Simulation summary

When a surface N atom (bonded to H and Si, and to Ta of the adsorbate; donating an H bond to N; 0.1 Å above the adsorbate-free surface's top heavy atom) beside intact adsorbed TaCl5 on β-Si₃N₄(0001) surface with 6.0 NH₂ and 6.0 NH groups per nm² (0.67 nm⁻² coverage) is calculated with r2SCAN+rVV10 (remark: a bond of the surface opens), the bond length N-H is 1.03 Å, the bond length N-Si is 1.74 Å, the bond length N-Ta (to the adsorbate) is 2.01 Å and the hydrogen-bond length from H to its acceptor (donated to N) is 1.97 Å.